DFT results

hexagonal Mg2NbB6 [P6/mmm, no. 191] was studied in r²SCAN, where its visible transmittance T_vis at a film thickness of 10 nm equals 39 %.
Within HSE, cubic Cs2NaCaF6 [Fm-3m, no. 225] is found to have a calculated bandgap of 0.19 eV.